When the reaction MoH2Cp2* → MoH2(cyclo[CCHCHCHCH])(Cp)* + H* on Mo(110) precovered with 6.8 O per nm² (lateral cell area: 1.75 nm²) is calculated with harmonic transition-state theory on rev-vdW-DF2 (remark: this method missed its lab check on clean surfaces' barriers; may be too fast, as any rise to the separated fragments isn't counted), the log10 of the reactive uptake coefficient at 300 °C, excluding site blocking by the layer is 0.0. We ran harmonic transition-state theory on r²SCAN+rVV10//rev-vdW-DF2 on CH3OH* → CH3O* + H* on Rh(111) at a MeCp precoverage of 1.9 nm⁻² (lateral cell area: 1.57 nm²) (remark: the same calculation in rev-vdW-DF2 missed its lab check on clean surfaces' barriers; any barrier to entering the layer is left out; the slab's lower magnetic state isn't used) and found that its log10 of the reactive uptake coefficient at 300 °C, excluding site blocking by the layer is -2.2. When the reaction BH2N(C(CH3)(NCH3))(CH3)* → Me-amd* + BH2* on Cu(111) (Me-amd: N,N'-dimethylacetamidinate) is calculated with harmonic transition-state theory on RPBE//rev-vdW-DF2, the log10 of the reaction probability per incident gas molecule at 300 °C is -18.5. We ran harmonic transition-state theory on RPBE//rev-vdW-DF2 on H2O* → OH* + H* on Ru(10-15) with 1.2 2,4-dimethylpentadienyl ligands per nm² preadsorbed (1.69 nm² cell, dmpd: 2,4-dimethylpentadienyl) (remark: any barrier to entering the layer is left out) and found that its log10 of the reactive uptake coefficient at 300 °C, excluding site blocking by the layer is -4.9. We ran harmonic transition-state theory on rev-vdW-DF2 on the surface reaction Si2Cl6(a) → 2 SiCl3(a) on Si-terminated TaSi2 (10-12) precovered with 7.9 Cl per square nanometre (lateral cell area: 1.53 nm²) (remark: this method missed its lab check on clean surfaces' barriers; the barrier may be too high, as the path starts above the reactants' lowest state; the surface itself rearranges; counts from the reactant's rearranged layer; the top may be too high, as its layer is in a higher form than the reactant's; may include a further rebuilding of the surface; DFT didn't follow the whole path; may be too fast, as any rise to the separated fragments isn't counted) and found that its log10 of the reactive uptake coefficient at 300 °C, excluding site blocking by the layer is -25.6. We ran harmonic transition-state theory on rev-vdW-DF2 on the reaction SiH3Cl* → SiH2Cl* + H* on Si-terminated NbSi2(10-12) precovered with 7.8 CH3 per nm² (lateral cell area: 1.53 nm²) (remark: this method missed its lab check on clean surfaces' barriers; the surface itself rearranges; the layer rearranges into a higher form than its reference, and a lower one may exist; may include a further rebuilding of the surface; any barrier to entering the layer is left out) and found that its log10 of the reactive uptake coefficient at 300 °C, excluding site blocking by the layer is -1.6. We ran harmonic transition-state theory on rev-vdW-DF2 on the reaction CH3CH2I* → CH3CHI* + H* on Ir(111) precovered with 2.9 CH2CHCH2 per nm² (1.03 nm² cell) (remark: this method missed its lab check on clean surfaces' barriers; the layer rearranges into a higher form than its reference, and a lower one may exist; any barrier to entering the layer is left out) and found that its log10 of the reactive uptake coefficient at 300 °C, excluding site blocking by the layer is -5.5. When CH3CCH* → CH3CC* + H* on Al/Ni-terminated NiAl(110) with 5.3 preadsorbed Al(CH3) per nm² (lateral cell area: 0.94 nm²) is calculated with harmonic transition-state theory on rev-vdW-DF2 (remark: this method missed its lab check on clean surfaces' barriers; the layer rearranges into a higher form than its reference, and a lower one may exist; any barrier to entering the layer is left out), the log10 of the reactive uptake coefficient at 300 °C, excluding site blocking by the layer is -2.1. We ran harmonic transition-state theory on r²SCAN+rVV10//rev-vdW-DF2 on Ru(CO)5* → Ru(CO)4* + CO* on Ru-precovered, Al-terminated RuAl(100) (22.3 Ru/nm²) (lateral cell area: 1.61 nm²) (remark: the same calculation in rev-vdW-DF2 missed its lab check on clean surfaces' barriers; the program warned about an electronic state; the search may have missed a lower arrangement of the layer; no saddle was found on the path; may be too fast, as any rise to the separated fragments isn't counted) and found that its log10 of the reaction probability per incident gas molecule at 300 °C is 0.0. When the reaction Ni(EtCp)2* → Ni(EtCp)* + (EtCp)* on Ni/Si-terminated NiSi(111) precovered with 3.9 I per nm² (lateral cell area: 1.54 nm²) is calculated with harmonic transition-state theory on r²SCAN+rVV10//rev-vdW-DF2 (remark: the same calculation in rev-vdW-DF2 missed its lab check on clean surfaces' barriers; the barrier may be too high, as the path starts above the reactants' lowest state; any barrier to entering the layer is left out; may be too fast, as any rise to the separated fragments isn't counted), the log10 of the reactive uptake coefficient at 300 °C, excluding site blocking by the layer is -5.0. We ran harmonic transition-state theory on RPBE//rev-vdW-DF2 on the Rh(CH2CHCH2)(CO)2* → Rh(CH2CHCH2)(CO)* + CO* step on a mixed Al/Rh-terminated RhAl(110) slab carrying 5.9 co-adsorbed CH3 per nm² (lateral cell area: 1.01 nm²) (remark: the saddle has no imaginary mode on a rigid slab; may be too fast, as any rise to the separated fragments isn't counted) and found that its log10 of the reactive uptake coefficient at 300 °C, excluding site blocking by the layer is -12.5. When the reaction Ru(CO)4* → Ru(CO)3* + CO* on Ru/Si-terminated CsCl-type RuSi(110) precovered with 6.2 CH3 per nm² (0.97 nm² cell) is calculated with harmonic transition-state theory on rev-vdW-DF2 (remark: this method missed its lab check on clean surfaces' barriers; the surface itself rearranges; the layer rearranges into a higher form than its reference, and a lower one may exist; no saddle, as the path falls straight to the products; may be too fast, as any rise to the separated fragments isn't counted), the log10 of the reactive uptake coefficient at 300 °C, excluding site blocking by the layer is 0.0. When H loss from SiH3N(CH3)2* to form SiH2N(CH3)2* and H* on the Si-terminated (111) facet of C54-type TiSi2 already bearing 5.9 I adatoms per nm² (lateral cell area: 1.36 nm²) is calculated with harmonic transition-state theory on optB88-vdW//rev-vdW-DF2 (remark: the same calculation in rev-vdW-DF2 missed its lab check on clean surfaces' barriers; the layer has a lower arrangement that the search missed; the saddle has no imaginary mode on a rigid slab; the surface itself rearranges; any barrier to entering the layer is left out; may be too fast, as any rise to the separated fragments isn't counted), the log10 of the reactive uptake coefficient at 300 °C, excluding site blocking by the layer is -10.8. We ran harmonic transition-state theory on r²SCAN+rVV10//rev-vdW-DF2 on dissociation of adsorbed Si3H8 into adsorbed SiH3SiH2 and SiH3 on the Si-terminated (112) surface of tetragonal MoSi2 carrying 5.6 I atoms per nm² (lateral cell area: 1.24 nm²) (remark: the same calculation in rev-vdW-DF2 missed its lab check on clean surfaces' barriers; the barrier may be far too high, as the path may not begin at the reactant's lowest pose; the surface itself rearranges; the layer rearranges into a higher form than its reference, and a lower one may exist; the search may have missed a lower arrangement of the layer; only an estimate, as no saddle converged) and found that its log10 of the reactive uptake coefficient at 300 °C, excluding site blocking by the layer is -26.3.